hydroxylated (-111) surface of monoclinic ZrO2 with 4.5 bridging OH groups per nm², surface Zr atom (bonded to 6 O, and to O of the adsorbate; 1.2 Å below the adsorbate-free surface's top heavy atom) beside intact adsorbed SiMe3(OMe), adsorbate coverage of 0.75 per nm² by r2SCAN on r2SCAN+rVV10 geometries (remark: a bond of the surface opens) → Bader atomic charge q(Zr) in the electronic ground state 2.68 e, Bader charge of Zr with the core hole (hole charge included) 2.72 e